First-principles data

- barium cadmium oxide Ba3CdO4 (No. 65): LDA lowest zone-center optical phonon frequency (negative if imaginary) -127.5 1/cm, direction-averaged optical dielectric constant 4.794, zero-frequency electronic refractive index (directional average) 2.189